Calculated properties

With r2SCAN, we obtain for Ta-site Hf (next to 4 Nb and 4 Ta) in Ta3Nb2 in I4/mmm (1-in-15 replacement) a lattice constant a of 3.318 Å, a lattice constant c of 16.50 Å, a mean distance from the doped site to its 8 nearest neighbours of 2.920 Å and a change in volume per atom of 0.777 %. With r2SCAN, we obtain for Br substituting for Si in beta-MoSi2 in P6222 (1 in 18) a lattice constant a of 4.609 Å, a lattice constant c of 6.684 Å, a mean distance from the doped site to its 10 nearest neighbours of 2.725 Å and a change in volume per atom of 2.865 %. Calculations on Zn substituting for Ga (next to 1 Au and 2 Ga) in Sc3Au2Ga4 in C2/m (1 in 16) with r2SCAN yield a lattice constant a of 10.11 Å, a lattice constant b of 4.369 Å, a lattice constant c of 8.161 Å, a mean distance from the doped site to its 3 nearest neighbours of 2.522 Å and a change in volume per atom of -0.141 %. Calculations on In-site Pb in AgIn2SbTe2 in Cm (1-in-12 replacement) with r2SCAN yield a lattice constant a of 8.012 Å, a lattice constant b of 13.75 Å, a lattice constant c of 7.654 Å, a mean distance from the doped site to its 4 nearest neighbours of 3.086 Å and a change in volume per atom of 0.577 %.